{"compound": "ordered Ge₀.₇₅Si₀.₂₅", "space_group": "P-4m2", "system": "+2% uniaxial strain along [001], other dimensions held", "method": "GFN1-xTB (tight binding)", "energy relative to the unstrained cell [meV/atom]": 3.115, "uniaxial stress, positive in tension [GPa]": 2.082}